Simulation summary

rocksalt MgO with 4 Mg replaced by Be in a supercell of 16 formula units, one quasi-random arrangement, film strained +1% biaxially in the (111) plane, P1 structure
functional: r2SCAN+rVV10
remark: not checked against measurements; for one orientation of the dopants
effective coordination number of Mg: 5.8
largest displacement of Mg from its ideal site: 0.26 Å
largest displacement of O from its ideal site: 0.30 Å

magnesium-doped tetragonal Hf0.5Zr0.5O2 (space group P42/nmc) with Mg on 3.12% of its cation sites and compensating vacancies on 1.56% of its O sites, zero pressure, one Zr16Hf15MgO63 SQS
functional: r2SCAN+rVV10
effective coordination number of Mg: 4.8
mean bond length of Mg: 2.084 Å
effective coordination number of Hf: 6.6
mean bond length of Hf: 2.136 Å
effective coordination number of Zr: 6.7
mean bond length of Zr: 2.155 Å

magnesium-doped tetragonal ZrO2 (space group P42/nmc) with Mg on 6.25% of its cation sites and compensating vacancies on 3.12% of its O sites, epitaxially strained to the (001) plane of the polar phase at +2% biaxial strain, in its own lowest-energy orientation, single Zr30Mg2O62 SQS
functional: r2SCAN+rVV10
remark: the tetragonal cell is distorted, and is tetragonal only on average
effective coordination number of Mg: 4.7
mean bond length of Mg: 2.071 Å
effective coordination number of Zr: 6.2
mean bond length of Zr: 2.146 Å
effective coordination number of O: 3.2
mean bond length of O: 2.144 Å

polar orthorhombic (Pca21) ZrO2 with Mg on 3.12% of the cation sites and compensating vacancies on 1.56% of the O sites, (111) film, -2% biaxial strain, one Zr31MgO63 SQS
functional: r2SCAN+rVV10
effective coordination number of Mg: 5.5
mean bond length of Mg: 2.086 Å
effective coordination number of Zr: 6.7
mean bond length of Zr: 2.130 Å
effective coordination number of O: 3.4
mean bond length of O: 2.128 Å

non-polar Pbcn phase of HfO2 with 3.12% of the cations replaced by Mg and 1.56% of the O sites vacant for charge compensation, epitaxially strained to the (001) plane of the polar phase at 0% biaxial strain, in its own lowest-energy orientation, single Hf31MgO63 SQS
functional: r2SCAN+rVV10
effective coordination number of Mg: 4.9
mean bond length of Mg: 2.044 Å
effective coordination number of Hf: 5.8
mean bond length of Hf: 2.086 Å
effective coordination number of O: 2.9
mean bond length of O: 2.087 Å

P21/c monoclinic phase of ZrO2 with Mg dopants at 6.25% of cation sites and charge-neutralizing O vacancies at 3.12% of sites, zero pressure, one Zr30Mg2O62 SQS
functional: r2SCAN+rVV10
effective coordination number of Mg: 5.7
mean bond length of Mg: 2.113 Å
effective coordination number of Zr: 6.6
mean bond length of Zr: 2.134 Å
effective coordination number of O: 3.4
mean bond length of O: 2.135 Å

polar orthorhombic (Pca21) Hf0.5Zr0.5O2 with Mg on 3.12% of the cation sites and compensating vacancies on 1.56% of the O sites, (001) film, -2% biaxial strain, one Zr16Hf15MgO63 SQS
functional: r2SCAN+rVV10
effective coordination number of Mg: 5.6
mean bond length of Mg: 2.093 Å
effective coordination number of Hf: 6.7
mean bond length of Hf: 2.112 Å
effective coordination number of Zr: 6.7
mean bond length of Zr: 2.127 Å

rock-salt MgO with 2 Be for Mg in 16 formula units, one quasi-random cell, stress-free, space group Cm
functional: r2SCAN+rVV10
remark: not checked against measurements
effective coordination number of Mg: 5.9
largest displacement of Mg from its ideal site: 0.12 Å
largest displacement of O from its ideal site: 0.20 Å

wurtzite ZnO with Mg on 66.7% of the cation sites, (0001) film at 0% biaxial strain, one quasi-random Mg32Zn16O48 cell
functional: r2SCAN+rVV10
effective coordination number of Mg: 4.0
mean bond length of Mg: 1.965 Å
effective coordination number of Zn: 4.0
mean bond length of Zn: 1.976 Å
effective coordination number of O: 4.0
mean bond length of O: 1.969 Å

magnesium-doped TiO2 anatase (1 Mg in place of titanium and 1 vacant oxygen site in 8 formula units), lowest-energy config. found, stress = 0, SG Cm
functional: r2SCAN+rVV10
remark: not checked against measurements; the anatase cell is probably only metastable
effective coordination number of Mg: 4.8
largest displacement of Mg from its ideal site: 0.36 Å
largest displacement of O from its ideal site: 1.04 Å

rutile TiO2 with 4 Mg for Ti and 8 Ta for Ti in 12 formula units, lowest arrangement found, stress-free, space group P42/mnm
functional: r2SCAN+rVV10
remark: not checked against measurements
effective coordination number of Mg: 6
largest displacement of Mg from its ideal site: 0.00 Å
largest displacement of O from its ideal site: 0.09 Å

P21/c monoclinic phase of HfO2 with Mg dopants at 6.25% of cation sites and charge-neutralizing O vacancies at 3.12% of sites, epitaxially strained to the (001) plane of the polar phase at +2% biaxial strain, in its own lowest-energy orientation, single Hf30Mg2O62 SQS
functional: r2SCAN+rVV10
effective coordination number of Mg: 5.7
mean bond length of Mg: 2.105 Å
effective coordination number of Hf: 6.6
mean bond length of Hf: 2.119 Å
effective coordination number of O: 3.4
mean bond length of O: 2.120 Å